{"compound": "intermetallic CaLaPt2Zn2", "space_group": "P-3m1", "method": "r2SCAN", "n(La 5d) per atom summed over filled states": 2.3, "mean energy of the filled lanthanum 5d states measured from the Fermi level [eV]": -2.77, "n(La 4f) per atom summed over filled states": 0.2, "mean energy of the filled lanthanum 4f states measured from the Fermi level [eV]": -2.24, "n(Pt 5d) per atom summed over filled states": 9.3, "mean energy of the filled platinum 5d states measured from the Fermi level [eV]": -3.22}